First-principles data

tetragonal Sn₃La₂Li₂Se₁₀ (I4/mmm, #139) (at 4 GPa) was studied in DFT-PBEsol, where its volume per atom equals 22 Å^3/atom.